First-principles data

the Boltzmann equation for a metal (on r²SCAN's electron-phonon coupling, with PBEsol's spin-orbit correction) run on La5BiTe4 [#139] finished: mean free path of electrons at 300 K in r2SCAN, with any correction for spin-orbit coupling = 5.9 nm, phonon-limited resistivity at 300 K = 32.39 μΩ cm, resistivity at 300 K of a square wire 8 nm wide in r2SCAN, with any correction for spin-orbit coupling = 48.0 μΩ cm, Drude lifetime of the electrons at 300 K in r2SCAN, with any correction for spin-orbit coupling = 8.9 fs, ratio of the highest to the lowest resistivity by direction in r2SCAN, with any correction for spin-orbit coupling = 1.19, phonon-limited resistivity at 300 K along the best direction in r2SCAN, with any correction for spin-orbit coupling = 30.69 μΩ cm
r²SCAN+rVV10 run on (3 3 1) Ac2AgIn surface [#225] finished: work function = 3.02 eV